Simulation summary

| Formula | Symmetry | Theory | Result |
|---|---|---|---|
| Pb2LuNbO6 | R3 | DFT-HSE06 | calculated least direct gap 4.10 eV; density 8.94 g/cm³; energy above competing phases 45 meV/atom |
| Ni2CoO4 | Pmma | r²SCAN+U | volume 10.0 Å³/atom |